Computed values

HSE06 at r²SCAN's lattice gives a complex of a substitutional C atom and a substitutional In atom in c-Si (charge state -1, C_3v symmetry) a ⟨d(C–Si)⟩ (defect C, 3 neighbors, 64-site cell, 1 k-point) of 1.954 angstrom.